Crystal	System	Theory	Remark	Result
Ag impurity at the (11-22) symmetric tilt boundary with [1-100] tilt axis in hexagonal close-packed Ru	Γ = 1/0.95 atoms/nm²	r2SCAN	only its sign was checked against measurements; the host has moments that may be an artifact	effect of solute on work of separation, per solute atom, Rice-Wang (positive = cohesion-enhancing, negative = embrittling), ground-state solute site on either fracture surface -1.91 eV; ΔW_sep (solute at its lowest-energy fracture-surface site) -0.32 J/m^2
Cu atom replacing Si at the coincident-lattice interface between tetragonal MoSi₂(110) and the Si-terminated (111) face of 3C-SiC	1 solute per 0.71 nm², 4:9 surface unit cell match, twist angle 0.1°, SiC strain -2% and -2.3%	RPBE	the same calculation in r2SCAN missed its lab check; an idealized interface, with no sites tried inside the SiC; includes a transfer of charge that parted faces wouldn't have	Rice-Wang change in work of separation per solute atom, solute on the SiC fracture surface (negative if embrittling) -0.08 eV
Zn at the Σ13 (431) symmetric tilt grain boundary about [-111] in fcc Cu	Γ = 1/0.98 atoms/nm²	RPBE	only its sign in r2SCAN was checked against measurements	effect of solute on work of separation, per solute atom, Rice-Wang (positive = cohesion-enhancing, negative = embrittling), ground-state solute site on either fracture surface -0.13 eV
tetragonal MoSi₂(110)/β-Si₃N₄(0001) coincidence interface with Al substituting for Si	1 solute per 0.53 nm², 3:1 surface unit cell match, twist angle 29.9°, Si₃N₄ strain 3.1% and 2.8%	RPBE	the same calculation in r2SCAN missed its lab check; an idealized interface, with no sites tried inside the Si3N4; the fracture surfaces are metastable	Rice-Wang change in work of separation per solute atom, solute on the MoSi₂ fracture surface (negative if embrittling) -0.10 eV